Computed values

formula	space group	case	theory	result	experiment
Ti4HfN5	No. 139	-	r2SCAN	volume 10.0 Å^3/atom	-
Zn3STe2	No. 21	ε_biax = -2.25% in the (001) plane, all other strains zero	r2SCAN	elastic strain energy 11.40 meV/atom; mean in-plane stress (negative in compression) -3.550 GPa	-
WHf2	No. 12	-	rMS-RPBEl	calculated bandgap 0.00 eV	-
SnNi9Fe2	No. 123	-	rVV10	DOS within ~0.4 eV of EF 0.860 states/eV per atom; degree of spin polarisation around EF -44.86 %; Hill shear modulus 79.46 GPa; modulus of elasticity (Hill average) 207.3 GPa; stiffness matrix element C11 252.4 GPa; stiffness matrix element C12 140.6 GPa	-
CuAuSb	No. 216	-	PBEsol	DOS within ~0.2 eV of EF 0.331 states/eV per atom; Fermi velocity averaged over the Fermi surface 9.560 10⁵ m/s	-
Ca4Zn2As2BiSb	No. 8	-	r2SCAN	volume 26.5 Å^3/atom	-
Cs2SiAsP	No. 46	-	HSE06	ΔEf -0.54 eV atom⁻¹	-
AgTiSi2	No. 129	-	OFR2	DOS within ~0.2 eV of EF 0.469 states/eV per atom	-
Na2SO3	P21/c	-	r2SCAN	ΔEf -1.87 eV atom⁻¹	Na2SO3 (P-3): formation enthalpy -1100.8 kJ/mol (298 K)
La3Ag3Bi4	I-43d	-	PBEsol	electron effective mass m* 0.29 mₑ	-
beta-InSe	P63/mmc	+2.25% shear strain between [11-20] and [1-100]	HSE06+D3	⟨dNN⟩ 2.634 Å; shortest center-to-vertex distance in the In coordination polyhedron 2.634 Å; maximum distance from In to its first-shell neighbors 2.789 Å	-
PbH3BCl5NSi	No. 11	-	r2SCAN+rVV10	hole effective mass mh* harmonically averaged over directions 3.230 mₑ	-
PtSn2Te6	No. 164	-	vdW-DF-C09	DOS within ~0.2 eV of EF 0.525 states/eV per atom	-
AgTlTe2	I-42d	on the lattice of AgInTe2	PET-OMat-S (machine-learned potential)	bulk modulus B0 39 GPa	-
PbGeP2	No. 122	-	PET-MAD-S 1.6 (machine-learned potential)	volume 24.2 Å^3/atom	-
PtTi4Se10	No. 164	-	rev-vdW-DF2	ΔEf -0.99 eV atom⁻¹	-